Compound & Symmetry & System & Method & Remark & Surface energy [J/m^2] \\
\hline
ZnAl3 & P4/mmm & (110) surface, 10.0 Å film & PBEsol & - & 1.02 \\
MgHfNiZn & F-43m & (110) surface, 8.9 Å film & PBEsol & - & 1.65 \\
dizirconium silicide (Zr$_2$Si) & #139 & (100) face, 7.7 Å thick & PBEsol & - & 2.07 \\
ZnBaSe$_2$ & #62 & (001) face, 7.6 Å thick & PET-MAD-S 1.6 (machine-learned potential) & - & 0.60 \\
Ti$_2$ZrGeO$_8$ & #35 & (010) face, 9.9 Å thick & PBEsol & - & 0.93 \\
Sc4CoPd2Zn & R-3m & (10-10) surface, 4.0 Å film & AM05 & doubtful: it includes the strain energy of another functional's geometry & 1.68 \\
InTi$_3$ & #139 & (100) face, 4.0 Å thick & MACE-MPA-0 (machine-learned potential) & - & 1.51 \\
Al$_2$CS & #122 & (110) face, 10.6 Å thick & WC & doubtful: it includes the strain energy of another functional's geometry & 1.60 \\
BaGaAl & P-6m2 & (11-20) surface, 13.3 Å film & HSE06 & doubtful: it includes the strain energy of another functional's geometry & 0.87 \\
Nb3WMo2 & Imma & (001) surface, 20.3 Å film & PBEsol & - & 2.94 \\
Au$_4$LaBa & #119 & (100) face, 8.4 Å thick & HISS & doubtful: it includes the strain energy of another functional's geometry & 0.75 \\
Ni$_2$IrLa & #160 & (11$\bar{2}$0) face, 8.4 Å thick & LDA & doubtful: it includes the strain energy of another functional's geometry & 1.90 \\
Au$_2$Ba & #141 & (110) face, 7.8 Å thick & HSE06 & doubtful: it includes the strain energy of another functional's geometry & 0.45 \\
Mg2NiAg & Fm-3m & (110) surface, 8.9 Å film & EAM (force field) & - & 0.50 \\
PdTeSe & P21/m & (010) surface, 7.8 Å film & HSE12s & doubtful: it includes the strain energy of another functional's geometry & 0.60 \\
Rb$_2$TeCl$_2$Br$_4$ & #87 & (101) face, 18.3 Å thick & r²SCAN & doubtful: the cells may differ in a second way, such as a distortion that only some of them made, so their differences needn't come from the stated change & 0.06 \\
SrHF & P4/nmm & (100) surface, 14.3 Å film & PET-MAD-S 1.6 (machine-learned potential) & - & 0.64 \\
AgLaMgSi$_2$ & #119 & (100) face, 8.5 Å thick & PBEsol+D3 & doubtful: it includes the strain energy of another functional's geometry & 1.62 \\
La2GaTe & R-3m & (11-20) surface, 4.3 Å film & PBEsol & - & 0.90 \\
InAlPAs & Pmn21 & (100) surface, 4.1 Å film & PET-OMat-S (machine-learned potential) & - & 0.52 \\
Au$_6$GeBi$_2$ & #164 & (10$\bar{1}$0) face, 10.1 Å thick & PBEsol & - & 0.67 \\
YScAgZn & F-43m & (110) surface, 9.8 Å film & PET-OMAD-S (machine-learned potential) & - & 1.06 \\
Cu$_2$Pd$_2$Ba$_3$ & #12 & (010) face, 4.4 Å thick & PBEsol & - & 0.60 \\
alpha-dimagnesium tricarbide & - & (100) face, 13.2 Å thick & PET-OMat-S (machine-learned potential) & - & 1.26 \\